## O monovacancy close to the am-Al$_{2}$O$_{3}$/beta-Ga$_{2}$O$_{3}$($\bar{2}$01) heterointerface, 3.1 Å into the amorphous Al2O3 from interface 1, total charge 0, reaction: the O vacancy + H2 → 2 H on its cations
r2SCAN+rVV10 results
remark: one path at one site in one model; not checked against measurements
formation energy of the final state from the neutral site and gas-phase H$_{2}$: -0.90 eV

## missing O atom near the interface of amorphous HfO$_{2}$ with amorphous Al$_{2}$O$_{3}$, 0.1 Å into the amorphous Al2O3 from interface 1, total charge 0, reaction: the O vacancy + H2 → 2 H on its cations
r2SCAN+rVV10 results
remark: one path at one site in one model; may include a change elsewhere in the stack; not checked against measurements
formation energy of the final state from the neutral site and gas-phase H$_{2}$: -1.93 eV

## missing O atom near the interface of amorphous La$_{2}$O$_{3}$ with amorphous SiO$_{2}$, 1.8 Å into the amorphous La2O3 from interface 1, total charge 0, reaction: the O vacancy + H2 → 2 H on its cations
r²SCAN results
remark: one path at one site in one model; the products have a lower arrangement; a lower spin state wasn't relaxed; not checked against measurements
formation energy of the final state from the neutral site and gas-phase H$_{2}$: -2.23 eV

## near-interface V_O, a-Al$_{2}$O$_{3}$ on bixbyite In$_{2}$O$_{3}$(001), 5.1 Å into the amorphous Al2O3 from interface 2, total charge 0, reaction: the O vacancy + H2 → 2 H on its cations
r2SCAN+rVV10 results
remark: one path at one site in one model; not checked against measurements
formation energy of the final state from the neutral site and gas-phase H$_{2}$: -1.18 eV

## regular Al-O bond near the interface of Al2O3 on Ge(001), 0.9 Å into the amorphous Al2O3 from interface 1, the upper (001) face of Ge against Al2O3, total charge 0, reaction: Al-O + H2 → Al-H + H-O
RPBE results
remark: one path at one site in one model; the end is hardly a minimum; not checked against measurements
formation energy of the final state from the neutral site and gas-phase H$_{2}$: 2.71 eV

## regular Si-O bonding site near the all-amorphous interface of HfO$_{2}$ on SiO$_{2}$, 1.3 Å into the amorphous SiO2 from interface 1, total charge 0, reaction: Si-O + H2 → Si-H + H-O
HSE results
remark: one path at one site in one model; the products have a lower arrangement; not checked against measurements
formation energy of the final state from the neutral site and gas-phase H$_{2}$: 3.05 eV

## missing O atom near the interface of amorphous Al$_{2}$O$_{3}$ with amorphous InGaZn$_{4}$O$_{7}$, 5.1 Å into the amorphous Al2O3 from interface 2, total charge 0, reaction: the O vacancy + H2 → 2 H on its cations
HSE results
remark: one path at one site in one model; not checked against measurements
formation energy of the final state from the neutral site and gas-phase H$_{2}$: -0.76 eV

## regular Si-O bonding site near the all-amorphous interface of SiO$_{2}$ on InGaZnO$_{4}$, 0.1 Å into the amorphous InGaZnO4 from interface 2, total charge 0, reaction: Si-O + H2 → Si-H + H-O
RPBE results
remark: one path at one site in one model; an end point may not be fully relaxed; the path dips below its end; the products have a lower arrangement; not checked against measurements
formation energy of the final state from the neutral site and gas-phase H$_{2}$: 1.89 eV